Computed values

crystal, case, method, remark, result
interstitial O in amorphous In-Ga-Zn-O with an In:Ga:Zn atomic ratio of 3:1:2, "site forming a peroxide in charge state 0, one O bonded to Zn (2.16 Å) and two In (2.21 and 2.40 Å), the other to two In (2.12 and 2.25 Å)", DD-PBE0, "a learned potential made the glass; not checked against measurements, and a related check on crystals missed; one site in one model; includes a lasting rearrangement of the glass", transition level ε(0/2-) measured down from the CBM 1.22 eV; transition level ε(0/2-) measured from the VBM 1.79 eV
N occupying the oxygen site in amorphous 2:1:1 In-Ga-Zn oxide, "O site originally coordinated by three In atoms at 2.02, 2.06 and 2.12 Å", r²SCAN, "a learned potential made the glass; not checked against measurements, and a related check on crystals missed; the RPA puts such levels lower in energy; one site in one model", transition level ε(+/-) measured down from the CBM 0.29 eV
O-site vacancy in a low-density amorphous InGaZnO4 model (5.24 g/cm³), averaged over 7 sites whose O site has 2 Ga and 1 Zn neighbours, HSE, a learned potential made the glass; not checked against measurements; the RPA puts such levels lower in energy, "position of the +2/0 charge-state transition below the conduction band bottom, once each charge state has taken any downhill hop -0.02 eV"
F on O's site in amorphous In-Ga-Zn oxide (In:Ga:Zn = 5:1:6), "at an O site originally bonded to Zn at 1.99 Å, In at 2.05 Å, Zn at 2.12 Å, In at 2.31 Å", HSE, a learned potential made the glass; not checked against measurements; one site in one model; in a larger cell the conduction band may take its electrons; includes a lasting rearrangement of the glass, transition level ε(+/-) measured down from the CBM -1.23 eV
peroxo defect of charge +2 arising from hole self-trapping in noncrystalline In-Zn oxide (In:Zn molar ratio 2:1), "on atoms within a few Å of an O site at the top of the valence band, originally bonded to Zn at 1.98 Å, Zn at 1.98 Å, In at 2.09 Å, In at 2.21 Å", r²SCAN, "a learned potential made the glass; not checked against measurements, and a related check on crystals missed; one site in one model; the holes would rather be in the valence band", transition level ε(2+/0) measured down from the CBM 1.05 eV; transition level ε(2+/0) measured from the VBM -0.33 eV
N occupying the oxygen site in amorphous 2:1:3 In-Ga-Zn oxide, at an O site with original bond lengths of 1.88 and 1.92 Å (Zn–O) and 2.04 Å (In–O), r²SCAN, "a learned potential made the glass; not checked against measurements, and a related check on crystals missed; a single hole may be bound too weakly; one site in one model", transition level ε(0/-) measured down from the CBM -0.17 eV; transition level ε(0/-) measured from the VBM 1.36 eV
interstitial H in amorphous In-Ga-Zn-O with an In:Ga:Zn atomic ratio of 1:3:2, "168-atom supercell, sample 1", r²SCAN, a learned potential made the glass; not checked against measurements; the RPA puts such levels lower in energy, "depth of the (+1/-1) level below the conduction band edge with each charge state at its most stable site and only the hydride counted at -1 -0.80 eV; +1/-1 transition level depth below the conduction band edge, from the global-minimum site of each charge state -0.60 eV"
O vacancy occupied by two H in amorphous In2O3, average over sites, r²SCAN, a learned potential made the glass; not checked against measurements; the RPA puts such levels lower in energy, "transition level ε(2+/0) measured down from the CBM -1.31 eV; position of the +2/0 charge-state transition below the conduction band bottom, once each charge state has taken any downhill hop -1.19 eV"
oxygen vacancy in amorphous indium–gallium oxide (In:Ga atomic ratio 2:1), "180-atom supercell, sample 5", HSE, a learned potential made the glass; not checked against measurements; the RPA puts such levels lower in energy; corrected for the glass's own relaxation, "+2/0 transition level depth below the conduction band edge, from the global-minimum site of each charge state -0.51 eV"
oxygen vacancy in amorphous gallium–zinc oxide (Ga:Zn atomic ratio 2:1), averaged over 17 sites whose O site has 2 Ga and 1 Zn neighbours, HSE, a learned potential made the glass; not checked against measurements; the RPA puts such levels lower in energy, "depth of the +2/0 charge-transition level below the conduction-band minimum, same site for both charge states 0.56 eV"
self-trapped-hole peroxide state (q = +2) in a-In-Ga-Zn-O with In:Ga:Zn = 3:1:1, "within a few Å of a VBM O site, initial bond lengths: O–Zn 1.87 Å, O–Ga 1.92 Å, O–In 2.03 Å", HISS, "a learned potential made the glass; not checked against measurements, and a related check on crystals missed; one site in one model", transition level ε(2+/0) measured down from the CBM 1.51 eV; transition level ε(2+/0) measured from the VBM 1.38 eV
interstitial oxygen in amorphous indium zinc oxide (In:Zn = 5:1), "at a site where it rests at charge 0 as a peroxide ion, with O bonded to Zn at 2.05 Å, In at 2.30 Å, In at 2.37 Å, and O bonded to In at 2.12 Å, In at 2.23 Å, In at 2.39 Å", HSE, "a learned potential made the glass; not checked against measurements, and a related check on crystals missed; the RPA puts such levels lower in energy; one site in one model", transition level ε(0/2-) measured down from the CBM 0.53 eV
interstitial H in amorphous In-Ga-Zn oxide (In:Ga:Zn = 1:2:1), mean over sites, HISS, "a learned potential made the glass; not checked against measurements; some of its traps are shallow in r2SCAN, and may ionise in a larger cell", "transition level ε(+/-) measured down from the CBM -0.20 eV; position of the +1/-1 charge-state transition below the conduction band bottom, once each charge state has taken any downhill hop -0.21 eV"
Cl occupying the oxygen site in amorphous 1:1:4 In-Ga-Zn oxide, "fourfold O site in the pristine host, with Ga at 1.84 Å, Zn at 1.99 and 2.25 Å, and In at 2.18 Å", DD-PBE0, a learned potential made the glass; not checked against measurements; one site in one model, transition level ε(+/-) measured down from the CBM -0.03 eV
an adatom of Hf on free-standing monolayer h-BN, -, HSE, the conduction band edge is a weakly bound state; such values missed their lab check, transition level ε(2+/+) measured down from the CBM 6.75 eV; transition level ε(+/0) measured down from the CBM 3.44 eV; transition level ε(0/-) measured down from the CBM 0.49 eV
interstitial O in amorphous In-Ga-Zn-O with an In:Ga:Zn atomic ratio of 4:1:1, "at a site where it rests at charge 0 as a peroxide ion, with O bonded to Ga at 1.89 Å, In at 2.26 Å, and O bonded to Zn at 1.98 Å, In at 2.21 Å, Ga at 2.21 Å", HSE, "a learned potential made the glass; not checked against measurements, and a related check on crystals missed; the RPA puts such levels lower in energy; one site in one model; includes a lasting rearrangement of the glass", transition level ε(0/2-) measured down from the CBM 1.05 eV
N_O in amorphous In-Ga oxide (In:Ga = 3:1), "O site, original bond lengths 1.93 Å (Ga) and 2.14, 2.16, 2.27 Å (In)", HSE, "a learned potential made the glass; not checked against measurements, and a related check on crystals missed; a single hole may be bound too weakly; one site in one model", transition level ε(+/0) measured down from the CBM 0.17 eV; transition level ε(0/-) measured down from the CBM 1.03 eV; transition level ε(+/0) measured from the VBM 2.12 eV; transition level ε(0/-) measured from the VBM 1.26 eV
an O vacancy in amorphous In-Zn oxide (In:Zn = 1:3), 153-atom sample no. 4, HISS, a learned potential made the glass; not checked against measurements, "+2/0 transition level depth below the conduction band edge, from the global-minimum site of each charge state 0.04 eV"
interstitial molecular O2 in amorphous indium gallium oxide (In:Ga = 1:1), "void-adjacent site where it sits as triplet O2 in charge state 0, neither O bonded to a metal", DD-PBE0, "a learned potential made the glass; not checked against measurements, and a related check on crystals missed; one site in one model", transition level ε(0/2-) measured down from the CBM 0.93 eV; transition level ε(0/-) measured down from the CBM 0.95 eV; transition level ε(-/2-) measured down from the CBM 0.90 eV
N on O's site in amorphous In-Ga oxide (In:Ga = 1:2), "at an O site originally bonded to Ga at 1.84 Å, In at 2.11 Å, In at 2.19 Å", HSE06 (relaxed in HSE06), "a learned potential made the glass; not checked against measurements, and a related check on crystals missed; one site in one model; includes a lasting rearrangement of the glass", transition level ε(+/0) measured down from the CBM 0.75 eV; transition level ε(+/-) measured from the VBM 2.18 eV; transition level ε(+/0) measured from the VBM 2.34 eV
N_O in amorphous Ga-Zn oxide (Ga:Zn = 1:5), "O site, original bond lengths 1.82 Å (Ga) and 1.94, 2.07, 2.11 Å (Zn)", HSE06 (relaxed in HSE06), "a learned potential made the glass; not checked against measurements, and a related check on crystals missed; the RPA puts such levels lower in energy; one site in one model; includes a lasting rearrangement of the glass", transition level ε(+/-) measured down from the CBM 0.91 eV
N on O's site in amorphous Ga-Zn oxide (Ga:Zn = 1:1), "at an O site originally bonded to Ga at 1.80 Å, Ga at 1.83 Å, Zn at 1.95 Å", r²SCAN, "a learned potential made the glass; not checked against measurements, and a related check on crystals missed; the RPA puts such levels lower in energy; one site in one model", transition level ε(+/-) measured down from the CBM 0.84 eV
self-trapped-hole peroxide state (q = +2) in a-In-Ga-Zn-O with In:Ga:Zn = 1:3:6, "within a few angstroms of a valence-band-edge oxygen atom, originally with one gallium neighbor at 1.87 Å and zinc neighbors at 1.94, 1.95 and 2.24 Å", DD-PBE0, "a learned potential made the glass; not checked against measurements, and a related check on crystals missed; one site in one model", transition level ε(2+/0) measured down from the CBM 2.35 eV; transition level ε(2+/0) measured from the VBM 1.60 eV
an O vacancy in amorphous Ga-Zn oxide (Ga:Zn = 5:1), 174-atom sample no. 2, r²SCAN, a learned potential made the glass; not checked against measurements; the RPA puts such levels lower in energy, "+2/0 transition level depth below the conduction band edge, from the global-minimum site of each charge state 0.07 eV"